DFT results

Compound  Case  Functional  Remark  log10 of the reaction rate per free site (s⁻¹) from the gas at 1 Torr and 25 °C  log10 of the reaction rate per free site (s⁻¹) from the gas at 1 Torr and 250 °C  log10 of the reaction rate per free site (s⁻¹) from the gas at 1 Torr and 600 °C  log10 of the rate constant (s⁻¹) from the adsorbed state at 25 °C  log10 of the rate constant (s⁻¹) from the adsorbed state at 250 °C  log10 of the rate constant (s⁻¹) from the adsorbed state at 600 °C
mono-H-terminated Si(111), one H per top-layer Si  etch step (*Si)SiH(OH)2 + H2O(g) → *SiH + SiH(OH)3(g) (H2O breaking the last Si-Si back bond), 1.15 nm² supercell  transition-state theory on rev-vdW-DF2//r2SCAN+rVV10  r2SCAN+rVV10 missed its lab check on barriers  -13.9  -7.1  -3.3  -9.2  -0.1  4.8